{"compound": "hydroxylated anatase TiO2(001) slab with 4.7 terminally bound OH per nm² of surface", "system": "surface Ti atom (bonded to 5 O, and to F of the adsorbate; 1.7 Å below the adsorbate-free surface's top heavy atom; Ti-O 1.75 to 2.14 Å, Ti-adsorbate F 2.03 Å) beside intact adsorbed MoF6, adsorbate coverage of 0.78 per nm²", "method": "r2SCAN ΔSCF on r2SCAN+rVV10 geometries", "remark": "its lab check passed, but had no case like this; the real surface's full reconstruction is left out; its calibration, in a metal, may not carry over; at best metastable, as a reacted form is lower; less sure for a transition metal in a compound", "core-level Ti 2p3/2 binding energy (from the vacuum level of the adsorbate-free surface, calibrated to one measured line) [eV]": 463.54}
{"compound": "pristine C54 TiSi2(001)", "system": "surface Ti atom (bonded to 8 Si, and to N of the adsorbate; 0.2 Å above the adsorbate-free surface's top heavy atom; one of 2 alike) beside intact adsorbed ZrCp(NMe2)3, adsorbate coverage of 0.64 per nm²", "method": "PBEsol ΔSCF on r2SCAN+rVV10 geometries", "remark": "its lab check passed, but had no case like this; the thin slab distorts; the surface is metastable, as it has a lower form; its calibration, in a metal, may not carry over; at best metastable, as a reacted form is lower", "core-level Ti 2p3/2 binding energy (from the Fermi level, calibrated to one measured line) [eV]": 454.08}